DFT results

| Formula | Space group | System | Functional | Calculated electronic band gap [eV] |
|---|---|---|---|---|
| Sc2CuSe | Cmcm, orthorhombic | - | HSE06 hybrid DFT | 0.0 |
| (11-20)-oriented CoAuIn3 surface | P3m1, trigonal | film 9.0 angstroms in thickness | HISS | 0.0 |